{"formula": "F-decorated V_N near the interface of h-BN on 1L MoS2", "case": "1.8 Å into the h-BN from interface 1", "xc": "HSE06+D3(BJ)", "remark": "one site in one model; this method missed its lab check", "one third of the trace of the 11B hyperfine tensor A, atom with the most spin, charge state +1 [MHz]": 397.6}